Simulation summary

formula & case & method & remark & mean phonon-defect scattering rate (2 THz) [ns⁻¹] & mean phonon-defect scattering rate (3 THz) [ns⁻¹] & mean phonon-defect scattering rate (4 THz) [ns⁻¹] & mean phonon-defect scattering rate (6 THz) [ns⁻¹] & mean phonon-defect scattering rate (8 THz) [ns⁻¹] & mean phonon-defect scattering rate (12 THz) [ns⁻¹] \\
\hline
magnesia (MgO) & Pd_{Mg} center, q = +2, n_def = 1 × 10²⁰ cm⁻³, no scattering by free carriers & PBEsol (partly with r²SCAN force constants) + T-matrix and Boltzmann transport & the same calculation in r2SCAN missed its lab check on dopants that give free carriers; the defect's scattering is probably a little low & 1.2 & 8.3 & 45 & 170 & 90 & 170 \\